## reaction Me-amd* + O* → CH3NC(CH3)NCH2* + OH* on Rh(111), Me-amd: N,N'-dimethylacetamidinate
harmonic transition-state theory on rev-vdW-DF2 results
remark: this method missed its lab check on barriers
200 °C forward rate constant per site at unit coverages, log10(k/s⁻¹): 2.0
300 °C forward rate constant per site at unit coverages, log10(k/s⁻¹): 3.9
400 °C forward rate constant per site at unit coverages, log10(k/s⁻¹): 5.2
log10 of the site-normalized backward rate constant in s⁻¹ at unit coverages, 300 °C: 2.6

## reaction Ir(acac)3* → Ir(acac)2* + acac* on Ir(111) precovered with 1.2 acac per nm², 1.61 nm² cell, acac: acetylacetonate
harmonic transition-state theory on optB88-vdW//rev-vdW-DF2 results
remark: the same calculation in rev-vdW-DF2 missed its lab check on clean surfaces' barriers; the barrier may be far too high, as the path may not begin at the reactant's lowest pose; DFT didn't follow the whole path; may be too fast, as any rise to the separated fragments isn't counted
base-10 logarithm of the forward reaction rate constant in s⁻¹ at 200 °C: 0.7
base-10 logarithm of the forward reaction rate constant in s⁻¹ at 300 °C: 3.0
base-10 logarithm of the forward reaction rate constant in s⁻¹ at 400 °C: 4.6

## SiO* → O* + Si* on Ru(0001)
harmonic transition-state theory on RPBE//rev-vdW-DF2 results
base-10 logarithm of the forward reaction rate constant in s⁻¹ at 200 °C: 5.5
base-10 logarithm of the forward reaction rate constant in s⁻¹ at 300 °C: 6.8
base-10 logarithm of the forward reaction rate constant in s⁻¹ at 400 °C: 7.7
log10 of the site-normalized backward rate constant in s⁻¹ at unit coverages, 300 °C: 5.1
log₁₀ of the surface reaction probability per collision from the gas phase at 300 °C: 0.0

## the reaction CH3C(CH2)(CH3)N* → CH3C(CH3)N* + CH2* on Mo(110)
harmonic transition-state theory on rev-vdW-DF2 results
remark: this method missed its lab check on barriers
base-10 logarithm of the forward reaction rate constant in s⁻¹ at 200 °C: 8.3
base-10 logarithm of the forward reaction rate constant in s⁻¹ at 300 °C: 9.2
base-10 logarithm of the forward reaction rate constant in s⁻¹ at 400 °C: 9.9
log10 of the site-normalized backward rate constant in s⁻¹ at unit coverages, 300 °C: 4.8